First-principles data

Ga₂ZrSe₄ (space group P3m1) / HSE06 / calculated minimum vertical gap between the valence and conduction bands: 1.88 eV / calculated Eg^SOC: 1.01 eV / density: 4.59 g/cm3 / energy above the lowest-energy combination of other phases: 1 meV/atom
KGdCuWO₆ (space group P2₁/m) / HSE06 / maximum local magnetic moment: 6.85 μ_B / magnetic polarization J: 0.00 T / lowest energy among non-FM spin configurations, referenced to FM: -3 meV per magnetic atom